* amorphous In-Ga-O with In:Ga = 1:2, 108 O atoms, defect-free, melt-quenched sample 8: DFT-r2SCAN (remark: not checked against measurements; a learned potential made the glass) mean initial-state O 1s binding-energy shift (of the 3 bonded to 2 Ga, relative to the mean of all) -1.02 eV, mean initial-state O 1s binding-energy shift (of the 15 bonded to 3 Ga, relative to the mean of all) 0.31 eV, mean initial-state O 1s binding-energy shift (of the 21 bonded to 2 In and 1 Ga, relative to the mean of all) -0.23 eV, mean initial-state O 1s binding-energy shift (of the 10 bonded to 2 In and 2 Ga, relative to the mean of all) -0.02 eV, mean initial-state O 1s binding-energy shift (of the 49 bonded to 1 In and 2 Ga, relative to the mean of all) 0.04 eV, mean initial-state O 1s binding-energy shift (of the 4 bonded to 1 In and 3 Ga, relative to the mean of all) 0.13 eV
* low-density a-InGaZnO4 (ρ = 5.24 g/cm³), 14 O atoms (those within 4 Å of the defect) at an O vacancy holding one H (charge -1; as H on metal; the missing O was bonded to 1 In, 1 Ga and 1 Zn; nearest metals Ga at 1.5 Å, Zn at 1.7 Å, In at 2.3 Å, Zn at 3.0 Å and Zn at 3.3 Å): DFT-r2SCAN (remark: not checked against measurements; a learned potential made the glass; it may ionize in a larger cell; metals trap two of the electrons, and in HSE06 such forms are almost never as stable as charge +1; without the cell's charged background, about 0.2 eV higher per unit of positive charge) mean initial-state O 1s binding-energy shift (relative to the same atoms without the defect) -0.19 eV
* amorphous oxide with a metal composition of In:Ga:Zn = 3:2:1, 13 non-hydroxyl O atoms (those within 4 Å of the defect) at interstitial H (charge -1; as a hydroxyl; nearest metals Ga at 2.4 Å, In at 2.7 Å, Ga at 2.8 Å, Ga at 3.0 Å and Ga at 3.0 Å): DFT-r2SCAN (remark: not checked against measurements; a learned potential made the glass; metals trap two of the electrons, and in HSE06 such forms are almost never as stable as charge +1; without the cell's charged background, about 0.2 eV higher per unit of positive charge) mean initial-state O 1s binding-energy shift (relative to the same atoms without the defect) -0.07 eV
* amorphous Ga-Zn-O with Ga:Zn = 2:1, 12 O atoms (those within 4 Å of the defect) at an O vacancy (charge +2; the missing O was bonded to 2 Ga and 1 Zn; nearest metals Zn at 2.4 Å, Ga at 2.5 Å, Ga at 2.8 Å, Ga at 2.9 Å and Zn at 3.3 Å): DFT-r2SCAN (remark: not checked against measurements; a learned potential made the glass; without the cell's charged background, about 0.2 eV higher per unit of positive charge) mean initial-state O 1s binding-energy shift (relative to the same atoms without the defect) 0.08 eV
* amorphous In-Ga-O with In:Ga = 3:1, 19 non-hydroxyl O atoms (those within 4 Å of the defect) at an O vacancy holding two H (charge +2; as one H on metal and a hydroxyl; the missing O was bonded to 3 In and 1 Ga; nearest metals In at 2.1 Å, Ga at 2.2 Å, In at 2.2 Å, In at 2.5 Å and In at 3.4 Å): DFT-r2SCAN (remark: not checked against measurements; a learned potential made the glass; without the cell's charged background, about 0.2 eV higher per unit of positive charge) mean initial-state O 1s binding-energy shift (relative to the same atoms without the defect) 0.25 eV
* amorphous In-Ga-O with In:Ga = 1:1, 14 O atoms (those within 4 Å of the defect) at an O vacancy (charge +2; the missing O was bonded to 3 In and 1 Ga; nearest metals In at 2.0 Å, In at 2.1 Å, Ga at 2.3 Å, In at 2.5 Å and Ga at 3.3 Å): DFT-r2SCAN (remark: not checked against measurements; a learned potential made the glass; without the cell's charged background, about 0.2 eV higher per unit of positive charge) mean initial-state O 1s binding-energy shift (relative to the same atoms without the defect) 0.27 eV
* amorphous In-Zn oxide (In:Zn = 1:3), 17 O atoms (those within 4 Å of the defect) at an O vacancy with one H 2.4 Å away (charge -1; as H on metal; the missing O was bonded to 1 In and 3 Zn; the metals nearest to the vacant site are In at 1.7 Å, Zn at 1.8 Å, Zn at 2.0 Å, Zn at 2.3 Å and In at 3.3 Å): DFT-r2SCAN (remark: not checked against measurements; a learned potential made the glass; it may ionize in a larger cell; metals trap two of the electrons, and in HSE06 such forms are almost never as stable as charge +1; without the cell's charged background, about 0.2 eV higher per unit of positive charge) mean initial-state O 1s binding-energy shift (relative to the same atoms without the defect) -0.09 eV
* Ga2O3 in the amorphous state, 15 non-hydroxyl O atoms (those within 4 Å of the defect) at interstitial H (charge +1; as a hydroxyl; nearest metals Ga at 2.3 Å, Ga at 2.6 Å, Ga at 2.7 Å, Ga at 2.7 Å and Ga at 2.9 Å): DFT-r2SCAN (remark: not checked against measurements; a learned potential made the glass; without the cell's charged background, about 0.2 eV higher per unit of positive charge) mean initial-state O 1s binding-energy shift (relative to the same atoms without the defect) 0.17 eV